Computed values

Formula & Space group & System & Method & Remark & Relative energy per 16-atom cell (above its spin state with moments of up to 0.21 μB that sum to 0.31 μB) [eV] \\
\hline
WC & P-6m2 & freestanding NW (wire axis ∥ [2-1-10], D = 0.85 nm), 16 atoms per repeat, as W8C8, in a competing spin state with moments of up to 0.22 μB that sum to 0.18 μB & r2SCAN meta-GGA & magnetic here, unlike the bulk, perhaps spuriously; functionals differ widely on its moments; its moments gain little, and may vanish with more k-points & -0.003 \\